Computed values

- HZO [Pc], complex of Hf-site Ga and Hf-site W (GaHf–WHf), polar orthorhombic phase, Hf and Zr in alternate (001) planes, charge -1, spin 1, about C1 symmetry, nucleus: O with 1 Ga at 2.07 Å, 1 W at 2.17 Å and 2 Zr at 2.17 to 2.31 Å, 2.17 Å from the atom with the most spin: DD-PBE0 on HSE06 geometries ¹⁷O isotropic hyperfine coupling constant -1.25 MHz, uniaxial hyperfine constant b of the oxygen-17 nucleus (A∥ = a + 2b) -2.36 MHz, ¹⁷O C_Q -1.95 MHz, Voronoi atomic spin population ρ 0.045 electrons
- mono-H-terminated Si(100)-(2×1) (one H bonded to each dimer atom) following adsorption of 2.5 HF per nm², removal of one surface atom as SiF3(g), A = 1.18 nm² per surface cell: RPBE//r2SCAN+rVV10 (remark: not checked against measurements; a rebuilt layer, which a real surface needn't reach; an upper bound) minimum removal energy over the sites sampled, any ligands coming from the surface 2.70 eV
- fluorinated ZnO(10-10) (wurtzite) with F at 11.9 per nm², O atom (bonded to Ru, and to Zn of the surface) of intact adsorbed RuO4, coverage = 0.75/nm2: r2SCAN on r2SCAN+rVV10 geometries (remark: the surface is metastable, as it has a lower form; less sure, as electrons probably drifted into a level that the hole pulls down) final-state partial charge on O from Bader analysis, including the charge of the core hole -0.51 e, adsorbate Bader electron gain in the core-hole state (overstates charge transfer) 0.60
- the gas-phase reaction Ru(C2H5)Cp(CO)2 + Si(OH)(OSiH3)3 → Ru(OSi(OSiH3)3)Cp(CO)2 + C2H6, second reactant: a molecular model of a lone silanol; surface modeled: silica: ωB97X-D3(BJ) relative entropy ΔS of the singlet TS in step 1 of 2 at 298 K and 1 bar (separated reactants as zero) -213.3 J/(mol K), ΔZPE‡ relative to separated reactants (singlet path, step 1 of 2) -7.8 kJ/mol
- wurtzite gallium nitride, complex of Ga-site In and a missing Ga atom (InGa–VGa), charge 0, spin 3/2, about Cs symmetry, nucleus: Ga with 4 N at 1.93 to 1.94 Å, 1.94 Å from the atom with the most spin: PBEsol on HSE06 geometries ⁶⁹Ga quadrupole coupling constant 7.19 MHz, Voronoi atomic spin population ρ 0.001 electrons
- magnesium oxide [Fm-3m], complex of Mg-site Ga and Mg-site Ga (GaMg–GaMg), charge 0, atom: Ga with 6 O at 2.00 to 2.09 Å, part of the defect: PBEsol ΔSCF on r2SCAN geometries (remark: such values missed their lab check, which had only other elements; less sure, as charge may have moved towards the hole) Ga 2p core-level binding energy shift relative to substitutional Ga on the Mg site in charge state +1 -0.60 eV
- Ia-3 In2O3 with 9.5×10²⁰ Pb atoms/cm³ occupying 3.12% of the In positions, r2SCAN cell dimensions of the dopant-free crystal, periodic neutral dopants on 6-coordinate sites with O ligands, local point group 2, spin-orbit effects excluded: HSE06 on r2SCAN geometries (remark: not checked against measurements; another form is close in energy, and other methods may prefer it; its carriers are neither clearly free nor bound) mean energy of the majority-spin Pb s level in the conduction band (above the valence band edge) 2.70 eV, bottom of the majority-spin Pb s level in the conduction band (above the valence band edge) 2.69 eV, top of the majority-spin Pb s level in the conduction band (above the valence band edge) 2.70 eV, filling of the majority-spin Pb s level in the conduction band 100 %, share on Pb of the majority-spin Pb s level in the conduction band 31 %
- cubic yttrium oxide, Y-site Al (AlY), 6-fold O-coordinated Y site, mean distance 2.28 Å, total magnetic moment 0 μB for q = 0 and 1 μB for q = -1: DFT-r2SCAN (remark: from an extrapolated curve; such values missed their lab check) E_rel (q = -1, from the q = 0 geometry) 1.05 eV, S (q = -1, from the q = 0 geometry) 28
- amorphous SiO2 surface carrying 4.1 × 10¹⁴ OH/cm², gain peak (mostly the O-H stretch of weakly hydrogen-bonded OH bonded to Si) in the infrared difference spectrum (after less before, reacting groups only, field normal to the surface, 20 cm-1 line width) of the step O-H* + (O)2Hf(C5H5)(NMe2)* → (O)3Hf(C5H5)* + HNMe2 (earlier: HfCp(NMe2)3 binds at O-H and loses NMe2 as HNMe2, then the grafted group loses NMe2 as HNMe2 to another O-H), A_cell = 1.5 nm²: r2SCAN+rVV10 (remark: such values missed their lab check in r2SCAN+rVV10; one small patch, and a learned potential made the glass; the product may have lower forms) ω_harm 3803 cm⁻¹
- amorphous silicon oxycarbide with 9% C and no H (modelled as Si42C10O64), reaction Si-O + CH3OH → Si-OCH3 + H-O of one molecule with one Si-O bond, at one 1.68 Å bond picked for a low product, with the attacked Si bonded to 3 O and 1 C, and the leaving O to 2 Si at an angle of 125° to the bond: r2SCAN+rVV10 (remark: barely checked against measurements; the glass is a bond-switching model; probably about 0.2 eV too low, to judge by coupled cluster on molecules) energy of the transition state with respect to the separated reactants (free molecule and glass) -0.39 eV, E_act with respect to the molecule's most favorable state next to the bond 0.26 eV
- β-Si3N4 [P63/m], B on Si's site next to Si on N's site, on the N site with 3 Si neighbours at a mean 1.74 Å, net spin 1 μB at charge -1 and 0 μB at charge -2, in a metastable form at charge -1: DFT-HSE06 (remark: one charge is never the lowest (negative U); the same atoms are lower as another defect; such values missed their lab check) E_rel (q = -1, from the q = -2 geometry) 0.96 eV, S (q = -1, from the q = -2 geometry) 28, ħΩ (charge -1, -1/-2 configuration coordinate) 29 meV, E_rel (q = -2, from the q = -1 geometry) 0.96 eV, S (q = -2, from the q = -1 geometry) 26, ħΩ (charge -2, -1/-2 configuration coordinate) 31 meV
- BCl3 adsorbed on bare Ge(111), with adatoms and rest atoms (2×2), coverage 0.60 per nm², intact: r2SCAN+rVV10 (remark: at best metastable, as a reacted form is lower in r2SCAN+rVV10) adsorbate net charge from Bader analysis -0.64 e, ΔE_vac on adsorption 0.71 eV
- amorphous In-Ga-Zn oxide (In:Ga:Zn = 3:1:2), O atom (bonded to 3 In and 1 Zn; 3.16 Å from the defect) at an O vacancy with one H 3.6 Å away (charge -1; as H on metal; the missing O was bonded to 3 In and 1 Ga; the metals nearest to the vacant site are Zn at 1.5 Å, Ga at 1.6 Å, In at 2.5 Å, Zn at 2.8 Å and Zn at 3.5 Å): DFT-r2SCAN (remark: such values missed their lab check; a learned potential made the glass; it may ionize in a larger cell; metals trap two of the electrons, and in HSE06 such forms are almost never as stable as charge +1) ¹⁷O quadrupole coupling C_Q (eQV_zz/h) -2.05 MHz, electric field gradient asymmetry parameter 0.72
- amorphous gallium-zinc oxide (1:1 Ga:Zn), O atom (bonded to 1 Ga and 3 Zn; 3.92 Å from the defect) at interstitial H (charge +1; as a hydroxyl; nearest metals Zn at 2.5 Å, Ga at 2.5 Å, Zn at 2.5 Å, Zn at 2.6 Å and Ga at 2.8 Å): LAK on r2SCAN geometries (remark: such values missed their lab check; a learned potential made the glass; includes a lasting rearrangement of the glass) ¹⁷O quadrupole coupling C_Q (eQV_zz/h) 3.91 MHz
- Mg at the symmetric Σ3 (111)[1-10] tilt GB in body-centered cubic W, on W sites, solute coverage 1.44 atoms/nm²: LAK + Landauer transport (remark: the same calculation in r2SCAN missed its lab check on pure metals' clean boundaries; may not be converged) change in specific resistance relative to the clean grain boundary -0.010 fΩ m², areal resistance 1.66 fΩ m², mean electron reflectivity 55.1 %, G/A (Landauer) 0.3313 ×10¹⁵ S/m²
- hydrolytic cleavage of Si-O in SiF3-OH facilitated by H3PO4, in water, 3 additional explicit water molecules, 1 M etchant, associative mechanism: LC-ωPBE-D3(BJ)/SMD//B3LYP-D4 (remark: this method missed its lab check) effective activation Gibbs energy at 25 °C (maximum rise above the lowest preceding minimum, reactants included) 40.8 kJ/mol, log10(k_Eyring/s⁻¹) per bond at 25 °C with 1 mol/L etchant 5.7
- amorphous In-Zn oxide (In:Zn = 1:3), In atom (bonded to 5 O at 2.11 to 2.19 Å), defect-free, quenched sample 6: DFT-r2SCAN (remark: such values missed their lab check, which had only other elements; a learned potential made the glass) C_Q(¹¹⁵In) 228 MHz, electric field gradient asymmetry parameter 0.72
- aqueous cleavage of the Si-O bond of Si(CH=CH2)(CH3)2-OSiH3 (a cluster model of a silylated oxide or low-k film) by HF, 3 additional explicit water molecules, 1 M etchant, associative mechanism: LC-ωPBE-D3(BJ)/SMD//B3LYP-D4 (remark: this method missed its lab check) effective activation Gibbs energy at 25 °C (maximum rise above the lowest preceding minimum, reactants included) 101.5 kJ/mol, log10(k_Eyring/s⁻¹) per bond at 25 °C with 1 mol/L etchant -5.0
- O_i in an Ru(0001)/a-HfO2/Ru(0001) stack, d = 3.0 Å from the electrode's outermost plane, interface 1, 10.5×10¹³ cm^-2: DFT-HSE06 (remark: one site in one model; includes another atom's leaving its site; run without spin; only its sign was checked against measurements) ΔSBH for electrons (positive = increase in effective work function) -0.01 eV
- V_O–H complex near the Ge(001)/HfO2 interface, in amorphous HfO2, 0.4 Å from interface 1, where the upper (001) face of Ge meets HfO2: DFT-r2SCAN (remark: one site in one model; includes a wider rearrangement of the stack; not checked against measurements) energy required to remove the H atom to a free neutral atom at fixed defect charge 0 2.24 eV, E_bind (isolated H atom reference, E_F = E_VBM(Ge), > 0 if bound) 3.39 eV
- cluster of 5 Nb atoms on a WS2 monolayer, adsorbed without reacting with the surface: DFT-PBEsol (remark: the same calculation in r2SCAN+rVV10 missed its lab check; the flat form isn't level) heaped or upright minus flat-lying energy difference -1.62 eV
- unpassivated GaP(110) surface, etch step CF3I(g) → CF2 (on 1 Ga) + F (on 1 Ga) + I (on 1 P) (CF3I breaking its C-I bond), A = 1.25 nm² per surface cell: r2SCAN+rVV10 (remark: not checked against measurements) E_ads of the reactant prior to reaction (more negative = stronger binding) -0.64 eV, reaction energy ΔE_r from the isolated reactants to the product -0.53 eV
- Al(N(CH3)2)3* + CoCl2* → Al(N(CH3)2)3Cl* + CoCl* on the Al/Co-terminated CoAl(110) surface: rev-vdW-DF2 (remark: this method missed its lab check; the program warned about an electronic state; the barrier may be far too high, as the path may not begin at the reactant's lowest pose) E_a relative to separately adsorbed reactants 0.88 eV
- molybdenum monocarbide [P-6m2], Mo-site Ag (AgMo), Δμ_i ≤ 0 and vacancy E_f ≥ 0 as the only bounds on the rich limits, no limits from other compounds: PBEsol on r2SCAN geometries (remark: not checked against measurements) solution energy of Ag under Mo-rich conditions, relative to bulk Ag 5.08 eV, solution energy of Ag under C-rich conditions, relative to bulk Ag 4.63 eV
- hydroxylated β-Ga2O3(010), with 5.8 terminal OH and 5.8 bridging OH per nm², C atom (in C5H7O2; bonded to O and 2 C; one of 2 alike) of reacted acetylacetone (enol) (split into C5H7O2 (on Ga) and H (on O)), coverage 0.73 per nm²: PBEsol ΔSCF on r2SCAN+rVV10 geometries (remark: its lab check passed, but had no case like this; other products may be lower) C 1s core ionization energy (relative to the vacuum level of the surface with no adsorbate, calibrated using one experimental peak) 291.99 eV
- gaseous HfCl2(NEtMe), name: dichloro(ethylmethylamido)hafnium: G0W0@ωB97X-D3(BJ)//ωB97X-D3(BJ) (remark: not checked against measurements) BE of occupied level 19 (levels counted from the highest, degeneracies grouped) 24.5 eV, BE of occupied level 20 (levels counted from the highest, degeneracies grouped) 27.8 eV
- the aqueous cleavage of the Ge-Si bond of GeH(SiH3)(OH)-SiH3 (a cluster model of SiGe) by acid hydrolysis with H3O⁺, 3 further explicit waters, etchant at 1 mol/L, direct path with no adduct: PBE0-D3(BJ)/SMD//B3LYP-D4 (remark: this method missed its lab check; probably too high, as the hydronium must stay beside the bond) relative Gibbs energy of the pre-reactive complex (25 °C, separated reactants as zero) 16.8 kJ/mol, product-complex free energy at 25 °C, referenced to the free reactants 18.1 kJ/mol
- breaking of the Si-O bond by H2O attack on Si(CH3)(OH)2-OSiH3 (a molecular model of low-k organosilicate) in aqueous media, in water alone, 1 additional explicit solvent water, direct route with no adduct: r2SCAN-D4/SMD//B3LYP-D4 (remark: this method missed its lab check) relative Gibbs energy of the pre-reactive complex (25 °C, separated reactants as zero) 8.5 kJ/mol, Gibbs energy at 25 °C of the activated complex (forming Si···O, breaking Si···O, transfer of 2 H) minus that of the isolated reactants 115.4 kJ/mol, product-complex free energy at 25 °C, referenced to the free reactants 23.3 kJ/mol
- clean rutile TiO2(110) surface, F atom (bonded to 3 Ti of the surface) of reacted MoF6 (split into F4MoO (with O from the slab, on O and Ti) and 2 × F (on Ti)), coverage = 0.87/nm2: r2SCAN+rVV10 (remark: other products may be lower) minimum F–Ti bond distance to the substrate 2.06 angstrom, d_max(F–Ti) to the surface 2.13 angstrom, height along the surface normal, measured from the adsorbate-free slab's topmost heavy atom -1.3 angstrom
- Si0.5Ge0.5(100)-(2×1), with one Cl on each dimer atom, one impact of a neutral 25 eV Kr atom, incident along the normal, aimed at a point 0.1 Å from the highest Si atom, on a line that passes 0.64 Å from Cl 1.9 Å above the top and 0.10 Å from Si at the top, slab at 0 K, at the moment of the greatest force on the projectile: DFT-r2SCAN (remark: not checked against measurements; one trajectory, not a mean) PE vs. resting slab + distant projectile 8.33 eV
- wurtzite CdS [P63mc], Pd on Cd's site, in the growth that favours it most, with chemical potentials relative to the elements of -0.16 eV for Pd and -0.79 eV for Cd: r2SCAN+rVV10 with HSE06 band edges (remark: not checked against measurements) formation energy in the +1 charge state with the Fermi level at the valence band maximum 1.26 eV, formation energy in the 0 charge state with the Fermi level at the valence band maximum 1.95 eV, formation energy in the -1 charge state with the Fermi level at the valence band maximum 3.56 eV, formation energy in the -2 charge state with the Fermi level at the valence band maximum 6.05 eV, defect formation energy E^f for a mid-gap Fermi level 1.95 eV
- aqueous-phase ligand substitution step [SiO2(OH)2]²⁻ + C7H6O3 ⇄ [SiO(C7H4O3)(OH)2]²⁻ + H2O, ligand, in any protonation state: salicylate: r2SCAN-D4/SMD//B3LYP-D4 with 12 explicit outer waters (remark: not checked against measurements, and ωB97M-V/SMD's mean absolute error on binding constants is 2.5 log units) base-10 logarithm of the equilibrium constant at 25 °C 2.0